Compound, Method, Remark, "kex,down per path (T = 25 °C) [s⁻¹]", "kex,down per path (T = 100 °C) [s⁻¹]", "kex,down per path (T = 250 °C) [s⁻¹]", "kex,down per path (T = 400 °C) [s⁻¹]"
a single Au adatom at a B step (with a triangular microfacet) of Cu(111), transition-state theory on RPBE with r2SCAN+rVV10's prefactor, "the same calculation in r2SCAN+rVV10 missed its lab check on barriers; the prefactor is assumed, and may be tenfold off", 6.5e+07, 4.6e+08, 4.4e+09, 1.5e+10
single adatom of Mo at a step of type A (square microfacet) on Ir(111), transition-state theory on r2SCAN+rVV10, "this method missed its lab check on barriers; the prefactor is assumed, and may be tenfold off", 350, 36000, 7.2e+06, 1.4e+08
a single Cu adatom at an A step (with a square microfacet) of Rh(111), transition-state theory on r2SCAN+rVV10 with PBEsol's prefactor, "this method missed its lab check on barriers; the slab's magnetism may be an artefact; the prefactor is assumed, and may be tenfold off", 0.21, 87, 81000, 3.6e+06
"lone Ru adatom at a B step of Ru(0001) whose edge carries In in every third site, the step having a triangular microfacet", transition-state theory on PBEsol, "the same calculation in r2SCAN+rVV10 missed its lab check on barriers; the adatom is metastable, as it's lower once it enters or rearranges the surface; functionals disagree on its spin; the added element's arrangement is assumed; the prefactor is assumed, and may be tenfold off", 3.8e+07, 3.7e+08, 5.1e+09, 2.2e+10
"homoepitaxial Mo adatom at a close-packed step of Mo(110), Ag solute atoms sitting in every other site of the step edge", transition-state theory on PBEsol with r2SCAN+rVV10's prefactor, "the same calculation in r2SCAN+rVV10 missed its lab check on barriers; the adatom is metastable, as it's lower once it enters or rearranges the surface; the added element's arrangement is assumed; the prefactor is assumed, and may be tenfold off", 200000, 5.2e+06, 2e+08, 1.6e+09